- oxygen vacancy close to the interface between amorphous Al$_2$O$_3$ and (-201) β-Ga$_2$O$_3$, 0.7 Å into the amorphous Al2O3 from interface 2, at a site bonded to 2 Al + 2 Ga: HSE (remark: one site in one model) total spin magnetisation in charge state +1 1 Bohr magnetons, smallest Ga-Ga interatomic distance across the vacant site (charge state +1) 2.97 angstrom, maximum Hirshfeld spin moment on a single atom (Ga), charge state +1 0.21 Bohr magnetons